Calculated properties

r2SCAN+D3(BJ) gives the (112̄0) surface plane of ScNa₂O₆I [R3̄] (slab thickness = 11.0 Å) an ionization energy of 6.52 eV. DFT-PBEsol gives Rb2TeO2F4 [C2/m] a Debye temperature ΘD from the average sound velocity of 194.6 K. PET-OMat-S (machine-learned potential) gives substitutional cadmium on the indium site (CdIn) in antiperovskite InNi₃N (1/8 substitution) an energy of substitution of -0.08 eV. Measurements on Ag2SeO4 (Fddd) find a formation enthalpy of -94.7 kcal/mol (298 K). DFT-PBEsol gives Ag₂SeO₄ (silver selenate) [Fddd] (remark: doubtful: it relaxed to a cell whose proportions differ from the given one's by over 8%) a formation energy per atom of -0.44 eV per atom. DFT (r2SCAN) gives the (1 1 0) surface plane of Zn₂AuTi [Fm3̄m] (slab thickness = 4.4 Å) an E_vac − EF of 4.19 eV. hybrid DFT (HSE06) predicts that the (100) surface of Pd4Au5 [I4/mmm] (8.5 Å film) (remark: doubtful: it includes the strain energy of another functional's geometry) has a surface formation energy of 1.41 J m⁻². DFT-PBEsol gives the (0 1 0) surface plane of Mo₃Tb₂Si₄ [P2₁/c] (slab thickness = 13.7 Å) an average distance from each atom to its closest neighbor of 2.562 angstrom, a height difference between the highest and lowest nuclei in the film of 12.79 angstrom and a smallest interatomic separation of 2.403 angstrom. DFT-PBEsol predicts that substitutional oxygen on the carbon site (OC) (next to 4 Nb and 1 Ta) in ordered Ta₀.₅Nb₀.₅C [P3̄m1] (6.25% O doping) (remark: doubtful: differences from other cells or methods may come from unequal k-meshes, smearings or other settings) has an electronic density of states near the Fermi level (within about 0.4 eV) of 0.423 states/eV per atom. DFT-PBEsol gives Nb₂Mg₃O₇F [Cm] (dopants far apart) a net μ_spin per cell of 2 μ_B and a highest spin moment of any atom of 0.379 μ_B. PET-OMat-S (machine-learned potential) predicts that substitutional gold on the platinum site (AuPt) in AgPt₂ [I4/mmm] (1/18 substitution) has an energy of substitution of 0.00 eV. optB88-vdW predicts that substitutional sodium on the calcium site (NaCa) in CuRh₃Ca₂Sb₄ [C222] (1/6 substitution) has an electronic density of states near the Fermi level (within about 0.4 eV) of 0.563 states/eV per atom. DFT (r2SCAN) predicts that GaAg₂Ca [R3̄m] has a unit-cell parameter a of 4.558 angstrom, a unit-cell edge length c of 14.50 angstrom, a ρ_calc of 6.215 g cm⁻³, an average distance from each atom to its closest neighbor of 2.778 angstrom and a smallest interatomic separation of 2.699 angstrom. DFT (r2SCAN) predicts that Zr₄C₃Si [P6₃/mmc] has a unit-cell parameter a of 3.347 angstrom and a unit-cell edge length c of 24.20 angstrom. r2SCAN+D3(BJ) predicts that a neutral vanadium antisite on the tungsten site (next to 3 S and 3 Se) in VWS₂Se₂ [P3m1] (simulation box of 36 atoms) has an electronic density of states near the Fermi level (within about 0.4 eV) of 0.286 states/eV per atom, a spin polarization near EF of -26.35 %, a net μ_spin per cell of 6.275 μ_B and a highest spin moment of any atom of 1.003 μ_B. hybrid DFT (HSE06) predicts that SnInAu [P6₃mc] has an electronic density of states near the Fermi level (within about 0.4 eV) of 0.364 states/eV per atom. Experiment gives bulk HgS (phase not stated) a band gap of 2.0 eV (pigment vermilion). DFT (r2SCAN) gives the (1 0 0) surface plane of HgS (mercury sulfide) [Pmmn] (slab thickness = 6.3 Å) a theoretical band gap Eg of 1.11 eV. DFT (LDA) gives the (1 0 0) surface plane of ordered AlP₀.₄Sb₀.₆ [Imm2] (slab thickness = 6.2 Å) an ionization energy of 5.07 eV. DFT-PBEsol gives a (001)-oriented slab of FeF₂ (iron(II) fluoride) (with a thickness of about 10 Å) (remark: not the ground state) a unit-cell parameter a of 4.938 angstrom, a cell parameter along the b axis of 5.735 angstrom, an average distance from each atom to its closest neighbor of 1.993 angstrom and a geometric thickness (center to center of the outermost atoms) of 8.627 angstrom. EAM (force field) gives the (1 1 0) surface plane of Al₄Ni₅Zr [P4/mmm] (slab thickness = 6.1 Å) a surface formation energy of 1.42 J m⁻². AM05 predicts that La₈AsP₃Se₄ [C2] (remark: doubtful: it includes the strain energy of another functional's geometry) has a formation energy per atom of -1.85 eV per atom. DFT (r2SCAN) gives Be substituting for Ni in NiSi2 [Fm-3m] (1 in 8) an electronic density of states near the Fermi level (within about 0.4 eV) of 0.269 states/eV per atom. DFT (LDA) gives the (0001) surface plane of Mo₄Ti [R3̄m] (slab thickness = 9.1 Å) an E_vac − EF of 3.81 eV. DFT-PBEsol gives a (101̄0)-oriented slab of GaMn₃ (with a thickness of about 9 Å) (remark: not the ground state; doubtful) a unit-cell parameter a of 4.085 angstrom and a cell parameter along the b axis of 5.063 angstrom. DFT (r2SCAN) gives substitutional carbon on the boron site (CB) in Ir₂BaB₂ [I4/mmm] (1/10 substitution) an electronic density of states near the Fermi level (within about 0.4 eV) of 0.276 states/eV per atom.